{"compound": "ThAlSiN", "space_group": "P4/nmm", "method": "r²SCAN+rVV10", "V/N [Å³/atom]": 18.8}
{"compound": "CdTe with 8% MgTe, doped with 10^17 cm⁻³ Na, grown at 800 °C with anion share 0.65", "method": "HSE (33% exact exchange) defect energies in mass action", "log₁₀ of the hole density in cm⁻³": 16.79, "common logarithm of the solubility per cubic centimeter": 19.34, "dopant supersaturation [eV]": -0.492}